{"formula": "Cu4Zn2SiGeSe6Te2", "sg": "Pm", "xc": "PBEsol0", "theoretical VBM–CBM gap [eV]": 1.41}
{"formula": "(010) Ga2AlAs3 surface", "sg": "Cc", "case": "10.4 Å thick film", "xc": "PBEsol", "specific surface energy [J m⁻²]": 0.62}
{"formula": "Ga6PSb4As", "sg": "C2", "xc": "PBEsol", "bulk modulus [GPa]": 58}
{"formula": "PtNi5", "sg": "P4/mmm", "case": "(110) surface, 3.6 Å film", "xc": "r2SCAN", "net spin moment [μB/atom]": 0.74}
{"formula": "Li2Sc2Ti3RuO12", "sg": "P1", "xc": "r2SCAN", "net spin moment [μB/atom]": 0.10}
{"formula": "Zr6C5", "sg": "C2/m", "case": "(110) surface, 9.5 Å film", "xc": "LDA", "work function [eV]": 2.22}
{"formula": "Au3Al2", "sg": "R-3m", "case": "neutral Au interstitial, 35-atom cell, Au-rich", "xc": "SOGGA", "remark": "doubtful: it includes the strain energy of another functional's geometry", "formation energy [eV]": 0.93}
{"formula": "Y2CuAl3", "sg": "P3m1", "case": "(11-20) surface, 6.6 Å film", "xc": "PBEsol", "work function [eV]": 3.92}
{"formula": "Nb4InC2Se", "sg": "P-6m2", "case": "(11-20) surface, 6.5 Å film", "xc": "PBEsol", "work function [eV]": 3.88}
{"formula": "In3Al2As5", "sg": "C2/m", "case": "neutral In-on-Al antisite, 30-atom cell", "xc": "HSE06", "density of states within about 0.4 eV of the Fermi energy [states/eV per atom]": 0.396}
{"formula": "Y2H2BrI3", "sg": "P3m1", "case": "neutral iodine monovacancy (V_{I}) (site 1 of 3), 32-atom supercell", "xc": "r²SCAN+D3(BJ)", "net magnetic moment of the simulation cell (spin only) [μB]": 1.001, "maximum local spin moment [μB]": 0.143}
{"formula": "Zr5Ag", "sg": "P4/mmm", "case": "neutral hydrogen interstitial (H_{i}), silver-rich, 24 atoms/cell", "xc": "r²SCAN+rVV10", "formation energy [eV]": -0.82}
{"formula": "(11-20) Ta3AsP2 surface", "sg": "P-6m2", "case": "5.0 Å thick film", "xc": "HISS", "remark": "doubtful: it includes the strain energy of another functional's geometry", "specific surface energy [J m⁻²]": 2.49}
{"formula": "Ti6MoW3Rh2", "sg": "I4mm", "xc": "PET-OMat-S (machine-learned potential)", "polycrystalline shear modulus in the Voigt-Reuss-Hill approximation [GPa]": 49.46, "Young's modulus (Voigt–Reuss–Hill average) [GPa]": 136.0, "ω_max(Γ) of the simulation cell [cm^-1]": 286.0, "enthalpy of mixing ΔH_mix from the P4/mmm end members Ti3Mo2Rh and Ti3W2Rh [meV atom⁻¹]": -0.257, "polycrystalline Poisson's ratio ν (Hill average)": 0.375, "longitudinal wave speed c_L in a polycrystal [km/s]": 4.946}
{"formula": "(110) Mn2AlSi surface", "sg": "P4/mmm", "case": "8.1 Å thick film", "xc": "MS-PBEl", "work function [eV]": 4.62}
{"formula": "Cs2AgBi", "sg": "Cmcm", "xc": "PET-OMAD-S (machine-learned potential)", "mean atomic volume [A^3/atom]": 42.0}
{"formula": "Ag5Sn", "sg": "C2/m", "xc": "PBEsol", "mean atomic volume [A^3/atom]": 17.6}
{"formula": "HfSe3", "sg": "P21/m", "case": "Cr substituting for Hf, 1 in 8", "xc": "r²SCAN+rVV10", "substitution energy [eV]": 3.55}
{"formula": "(001) Ti2Rh surface", "sg": "Cmcm", "case": "10.9 Å thick film", "xc": "r²SCAN+D3(BJ)-ATM", "work function [eV]": 4.38}
{"formula": "Hf3Ti4N7", "sg": "I4mm", "case": "zirconium-on-titanium substitution (Zr_{Ti}) (site 4 of 4), 12.5% Zr-doped", "xc": "TASK", "density of states within about 0.4 eV of the Fermi energy [states/eV per atom]": 0.369}
{"formula": "Nb3Se2", "case": "neutral niobium monovacancy (V_{Nb}) (10-fold site) in a sheet, niobium-rich, 45 atoms/cell", "xc": "r²SCAN+SOC", "remark": "doubtful", "formation energy [eV]": 2.06}
{"formula": "Mg4Hf3ZrRh4Ga4", "sg": "P-43m", "xc": "PET-OMat-S (machine-learned potential)", "E_form [eV atom⁻¹]": -0.53}
{"formula": "Sb2STe2", "sg": "Cm", "case": "bromine-on-sulfur substitution (Br_{S}) (3-fold site), 1/6 substitution", "xc": "rev-vdW-DF2", "theoretical electronic gap between occupied and empty levels [eV]": 0.000}
{"formula": "Pt2CuZn", "sg": "P4/mmm", "case": "neutral antisite zinc on the platinum sublattice (Zn_{Pt}), 32-atom supercell", "xc": "vdW-DF-cx", "density of states within about 0.4 eV of the Fermi energy [states/eV per atom]": 0.434}
{"formula": "YMnCrSi2", "sg": "I-4m2", "case": "iron-on-manganese substitution (Fe_{Mn}), 1/5 substitution", "xc": "SevenNet-l3i5 (machine-learned potential)", "substitution energy [eV]": -0.28}
{"formula": "Sr2Cu3O5", "sg": "Cmmm", "xc": "PBEsol+DMFT", "maximum long-time d-shell magnetic moment in the paramagnetic phase [μB]": 0.341, "largest unscreened (instantaneous) d-shell local moment [μB]": 0.907}
{"formula": "InSnSb", "sg": "R3m", "case": "cadmium-on-indium substitution (Cd_{In}) (site 1 of 2), 1/8 substitution", "xc": "PET-MAD-S 1.6 (machine-learned potential)", "substitution energy [eV]": 0.16}
{"formula": "HfSn2SiO8", "sg": "Immm", "case": "neutral tin monovacancy (V_{Sn}), 24-atom supercell", "xc": "r2SCAN", "theoretical widest gap in the density of states around E_F [eV]": 1.461, "theoretical electronic gap between occupied and empty levels [eV]": 0.000}
{"formula": "In2GaP2Sb", "sg": "I-4m2", "case": "(100) surface, 10.5 Å film", "xc": "SCAN+rVV10", "ionization potential (IP) [eV]": 4.67}
{"formula": "BaSr5Mg4", "sg": "P4/mmm", "case": "neutral strontium monovacancy (V_{Sr}) (site 1 of 3), 40-atom supercell", "xc": "TM", "density of states within about 0.4 eV of the Fermi energy [states/eV per atom]": 1.115}
{"formula": "(10-11) Mg8ScPt6 surface", "sg": "R-3", "case": "12.3 Å thick film", "xc": "PET-OMAD-S (machine-learned potential)", "specific surface energy [J m⁻²]": 1.26}
{"formula": "Sr2TaNO3", "sg": "Cmcm", "xc": "r²SCAN+D3(BJ)", "E_form [eV atom⁻¹]": -2.85}